Computed values

* reaction Co(acac)2(g) + 16 N2O(g) → Co(s) + 10 CO2(g) + 7 H2(g) + 16 N2(g), acac: acetylacetonate: ωB97M(2) with measured sublimation enthalpies (remark: the same calculation in ωB97M-V missed its lab check) Δ_rH(298 K) -46.37 eV
* reaction Ni(EtCp)2(g) + SiH3N(CH3)2(g) → NiSi(s) + 2 cyclo[C(CHCH3)CHCHCHCH](g) + CH3NCH2(g) + 3 H2(g): ωB97M(2) with measured sublimation enthalpies and rev-vdW-DF2's formation energy of the solid (remark: the same calculation in ωB97M-V missed its lab check) Δ_rH(298 K) 2.70 eV
* reaction MoBr4(g) + 3/2 Si2H6(g) → MoSi2(s) + SiBr4(g) + 9/2 H2(g): ωB97M(2) with measured sublimation enthalpies and rev-vdW-DF2's formation energy of the solid (remark: the same calculation in ωB97M-V missed its lab check) Δ_rH(298 K) -4.94 eV
* reaction Sc(N(CH3)2)3(g) + 3/2 Si2Cl6(g) → ScSi(s) + 2 SiCl4(g) + 3 CH3NCH2(g) + H2(g) + HCl(g): ωB97M(2) with measured sublimation enthalpies and rev-vdW-DF2's formation energy of the solid (remark: the same calculation in ωB97M-V missed its lab check) Δ_rH(298 K) 2.69 eV
* reaction Ir(C2H4)2(acac)(g) + 9/4 CH3OH(g) → Ir(s) + 2 CH2CO(g) + 9/4 CO(g) + 5 CH4(g), acac: acetylacetonate: ωB97M(2) with measured sublimation enthalpies (remark: the same calculation in ωB97M-V missed its lab check) Δ_rH(298 K) 0.21 eV
* reaction of gaseous TiF4 with 4 SiH2Cl2(g) to give solid TiSi2, 2 SiF2(g) and 8 HCl(g): ωB97M(2) with measured sublimation enthalpies and rev-vdW-DF2's formation energy of the solid (remark: the same calculation in ωB97M-V missed its lab check) Δ_rH(298 K) 7.10 eV
* reaction W(CO)6(g) + chd(g) → W(s) + C6H6(g) + 1/2 CHCCHCHCCH(g) + 3 CO2(g), chd: 1,3-cyclohexadiene: ωB97M-V with measured sublimation enthalpies (remark: this method missed its lab check) Δ_rH(298 K) -0.58 eV
* overall reaction 5 Mo(CO)6(g) + 3 SiCl4(g) + 6 H2(g) ⟶ Mo5Si3(s) + 30 CO(g) + 12 HCl(g): ωB97M-V with measured sublimation enthalpies and rev-vdW-DF2's formation energy of the solid (remark: this method missed its lab check) Δ_rH(298 K) 16.88 eV
* reaction Ni(tmeda)Cl2(g) + 3 SiH3N(CH3)2(g) → NiSi2(s) + tmeda(g) + 3 CH3NCH2(g) + SiCl2(g) + 6 H2(g), tmeda: tetramethylethylenediamine: ωB97M(2) with measured sublimation enthalpies and rev-vdW-DF2's formation energy of the solid (remark: the same calculation in ωB97M-V missed its lab check) Δ_rH(298 K) 4.25 eV
* reaction of gaseous WCl6 with 5 SiH2Cl2(g) to give solid WSi2, 3 SiCl2(g) and 10 HCl(g): CCSD(T) with measured sublimation enthalpies and rev-vdW-DF2's formation energy of the solid Δ_rH(298 K) 6.09 eV
* reaction 1/2 [RhCl(PF3)2]2(g) + 1/6 B2H6(g) → Rh(s) + 1/3 BCl3(g) + 2 PF3(g) + 1/2 H2(g): ωB97M-V with measured sublimation enthalpies (remark: this method missed its lab check) Δ_rH(298 K) 0.16 eV
* the reaction NiCp2(g) + 5 AlH3(N(CH3)3)(g) → NiAl3(s) + 2 AlCp(g) + 5 N(CH3)3(g) + 15/2 H2(g): CCSD(T) with measured sublimation enthalpies and rev-vdW-DF2's formation energy of the solid Δ_rH(298 K) 0.25 eV
* reaction Mo(PhMe)2(g) + 20/3 (CH3)2NNH2(g) → Mo(s) + 20/3 CH3NCH2(g) + 20/3 HCN(g) + 22/3 CH4(g): CCSD(T) with measured sublimation enthalpies Δ_rH(298 K) 0.53 eV
* reaction Ru(chd)(CO)3(g) + O3(g) → Ru(s) + C6H6(g) + 3 CO2(g) + H2(g), chd: 1,3-cyclohexadiene: ωB97M(2) with measured sublimation enthalpies (remark: the same calculation in ωB97M-V missed its lab check) Δ_rH(298 K) -8.57 eV
* reaction Ni(CH2CHCH2)Cp(g) + 21/2 O2(g) → Ni(s) + 8 CO2(g) + 5 H2O(g): ωB97M-V with measured sublimation enthalpies (remark: this method missed its lab check) Δ_rH(298 K) -47.22 eV
* reaction 3/2 Ti(N(CH3)2)2Cl2(g) + 5 Al(C2H5)3(g) → TiAl(s) + 3 Al(N(CH3)2)(C2H5)2(g) + Al(C2H5)2Cl(g) + 1/2 TiCl4(g) + 7/2 C2H4(g) + 7/2 C2H6(g): CCSD(T) with measured sublimation enthalpies and rev-vdW-DF2's formation energy of the solid Δ_rH(298 K) 0.18 eV
* reaction Pt(acac)2(g) + 23 O3(g) → Pt(s) + 10 CO2(g) + 23 O2(g) + 7 H2O(g), acac: acetylacetonate: ωB97M(2) with measured sublimation enthalpies (remark: the same calculation in ωB97M-V missed its lab check) Δ_rH(298 K) -93.56 eV
* the reaction 2 Ni(Me-amd)2(g) + 11/2 [AlH(CH3)2]2(g) → Ni2Al3(s) + 2 Al(Me-amd)(CH3)2(g) + 6 Al(CH3)3(g) + 2 CH3NC(CH3)NCH2(g) + 13/2 H2(g), Me-amd: N,N'-dimethylacetamidinate: ωB97M(2) with measured sublimation enthalpies and rev-vdW-DF2's formation energy of the solid (remark: the same calculation in ωB97M-V missed its lab check) Δ_rH(298 K) -0.68 eV
* reaction Cu(hfac)(vtms)(g) + 7/2 [AlH(CH3)2]2(g) → CuAl2(s) + Al(hfac)(CH3)2(g) + 4 Al(CH3)3(g) + vtms(g) + 7/2 H2(g), hfac: hexafluoroacetylacetonate, vtms: vinyltrimethylsilane, SiC5H12: ωB97M-V with measured sublimation enthalpies and rev-vdW-DF2's formation energy of the solid (remark: this method missed its lab check) Δ_rH(298 K) -0.39 eV
* reaction Co(Me-amd)2(g) + 6 SiH2Cl2(g) → CoSi2(s) + 4 SiHCl3(g) + 2 C2H2(g) + 4 HCN(g) + 9 H2(g), Me-amd: N,N'-dimethylacetamidinate: ωB97M-V with measured sublimation enthalpies and rev-vdW-DF2's formation energy of the solid (remark: this method missed its lab check) Δ_rH(298 K) 7.43 eV
* reaction Ti(N(CH3)2)3Cp(g) + SiH4(g) → TiSi(s) + 3 CH3NCH2(g) + 5/2 C2H4(g) + H2(g): ωB97M(2) with measured sublimation enthalpies and rev-vdW-DF2's formation energy of the solid (remark: the same calculation in ωB97M-V missed its lab check) Δ_rH(298 K) 3.64 eV
* reaction Cu(P(CH3)3)(acac)(g) + 1/2 [Al(N(CH3)2)3]2(g) → Cu(s) + Al(N(CH3)2)2(acac)(g) + P(CH3)3(g) + CH3NCH2(g) + 1/2 H2(g), acac: acetylacetonate: ωB97M(2) with measured sublimation enthalpies (remark: the same calculation in ωB97M-V missed its lab check) Δ_rH(298 K) 0.57 eV